Simulation summary

| Crystal | Space group | System | Method | Remark | Formation energy [eV] |
|---|---|---|---|---|---|
| La3Al2I2 | P-1 | neutral Al-on-I antisite (next to 1 I and 4 La), 28-atom cell, from the pure elements | GGA-PBEsol | - | 3.83 |
| trigonal W₂NiCoP₄ | P3̄m1 | neutral point defect V_Ni, 32-atom cell, from the pure elements | SevenNet-l3i5 (machine-learned potential) | - | 0.58 |
| hexagonal Nb₄GeC₂Sb | P6̄m2 | neutral point defect Sbᵢ, 32-atom cell, from the pure elements | r2SCAN+SOC | doubtful: it includes the strain energy of another functional's geometry | 3.92 |
| monoclinic TaSnTiS₆ | Cm | neutral point defect Sᵢ, 27-atom cell, from the pure elements | SevenNet-0 (machine-learned potential) | doubtful: it includes the strain energy of another functional's geometry | 1.66 |
| Sc4Sb3Se | Pmm2 | neutral Sc-on-Sb antisite (site 1 of 3), 32-atom cell, from the pure elements | LDA | doubtful: it includes the strain energy of another functional's geometry | 3.75 |
| tetragonal Al₂CuMo₅ | P4̄m2 | neutral point defect V_Mo (next to 4 Al, 2 Cu and 8 Mo), 32-atom cell, from the pure elements | r2SCAN+SOC | doubtful: it includes the strain energy of another functional's geometry | 2.22 |
| orthorhombic InCa₅Si₂ | Fmmm | neutral point defect V_Si, 32-atom cell, from the pure elements | HSE | doubtful: it includes the strain energy of another functional's geometry | 1.31 |
| tetragonal In₃Pt₁₂Mn | P4/mmm | neutral point defect V_In (site 2 of 2), 32-atom cell, from the pure elements | r²SCAN | doubtful: it includes the strain energy of another functional's geometry | 2.48 |
| triclinic Ga₈Se₃S₅ | P1 | neutral point defect S_Se (site 1 of 3), 32-atom cell, from the pure elements | rVV10 | - | -0.45 |
| tetragonal Zn₃Au₂Rh | P4/mmm | neutral point defect V_Zn (14-fold site), 24-atom cell, from the pure elements | GGA-PBEsol | - | 0.87 |
| trigonal AlNb₃C₂N₂ | P3m1 | neutral point defect V_Nb (next to 4 C), 32-atom cell, from the pure elements | GGA-PBEsol | - | 3.81 |
| tetragonal Al₃GaZn₄La₂ | P4̄m2 | neutral point defect V_Al (5-fold site), 30-atom cell, from the pure elements | PET-MAD-S 1.6 (machine-learned potential) | - | 0.92 |